Computed values

[r²SCAN shifted to the HSE06 gap] TmTbS4 [Cm, #8]: refractive index at long wavelengths = 2.46, electronic permittivity = 6.08, refractive index at 589 nm = 2.60, birefringence at long wavelengths = 0.357, birefringence at 589 nm = 0.434, Abbe number = 13
[r²SCAN+U shifted to the HSE06 gap] VSc2CaO6 [P1, #1]: onset of direct absorption at 1 per μm = 3.13 eV, computed onset above band gap = 0.09 eV, onset of direct absorption at 10 per μm = 4.70 eV, direct absorption at 589 nm = 0.00 per μm, efficiency of an ideal solar cell 0.5 μm thick by direct absorption = 1.8 %
[HSE] RuKCs2Cl6 [Fm-3m, #225]: sizes of the largest moments within atomic spheres (Ru) = 0.76 μB
[r²SCAN] GaPtV6 [Amm2, #38]: electrons per atom (filled shells, Ga 4p) = 2.8, band centre from the Fermi level (filled shells, Ga 4p) = -3.02 eV
[r²SCAN] RuNi2Ta [P4/mmm, #123], Ru-99 Moessbauer spectrometry: isomer shift against Ru metal (Ru) = 0.00 mm/s, quadrupole coupling (Ru) = -0.54 mm/s, field gradient Vzz (Ru) = -6.99 ×10²¹ V/m², field gradient's asymmetry (Ru) = 0.00
[r²SCAN] Ba2GdB2O6Cl [P2_1/m, #11]: elastic constant (C44) = 25.9 GPa, elastic constant (C55) = 25.7 GPa, elastic constant (C66) = 39.6 GPa, elastic constant (C15) = -14.9 GPa, elastic constant (C25) = -8.8 GPa, elastic constant (C35) = -7.8 GPa
[r²SCAN+rVV10] SiPF [R3m, #160]: electron density of states mass = 2.7 m_e, effective density of conduction states at 300 K = 1.1e+20 per cm³, distance to the next conduction band = 0.74 eV, hole mass = 1.0 m_e, hole density of states mass = 5.5 m_e, effective density of valence states at 300 K = 3.3e+20 per cm³
[r²SCAN] Ga4ZnMg3 [C2/m, #12]: absorption of a small sphere in water (400 to 700 nm) = 7.3 μm²/μm³, absorption of a small sphere in water (700 to 1350 nm) = 2.7 μm²/μm³
[r²SCAN+rVV10] C3H8CuN2O4 [P2_1/c, #14]: formation energy = -0.35 eV/atom
[r²SCAN+U shifted to the HSE06 gap] AcCr3(BO3)4 [R32]: refractive index at long wavelengths = 1.89, electronic permittivity = 3.57, refractive index at 589 nm = 1.92, birefringence at long wavelengths = 0.078, birefringence at 589 nm = 0.084, Abbe number = 42
[r²SCAN] In3Ag4Ca2 [P-3m1, #164]: nearest neighbours (Ag–Ag) = 2.80 Å, nearest neighbours (Ag–In) = 2.91 Å, nearest neighbours (Ca–Ag) = 2.96 Å
[r²SCAN+U] FeCdCaF6 [P4_2nm, #102]: magnetisation = 0.36 T
[r²SCAN] Al4CuNi2Co [R-3m, #166]: elastic constant (C11) = 316 GPa, elastic constant (C12) = 99.0 GPa, elastic constant (C13) = 73.3 GPa, elastic constant (C33) = 344 GPa, elastic constant (C44) = 82.1 GPa, elastic constant (C14) = -38.8 GPa
[r²SCAN] magnesium hexafluorotitanate [R-3, #148]: mean electron effective mass = 28.00 m_e
[r²SCAN] Zn3Nb2Ta4C3 [C2/c, #15]: states at the Fermi level per eV per atom of its element (Ta 5d) = 0.39, states at the Fermi level per eV per atom of its element (Nb 4d) = 0.51, states at the Fermi level per eV per atom of its element (Zn 3d) = 0.009, states at the Fermi level per eV per atom of its element (C 2p) = 0.028
[r²SCAN+rVV10] SrRuGe [P4/nmm]: permittivity at 633 nm (ε1) = 3.3, permittivity at 633 nm (ε2) = 13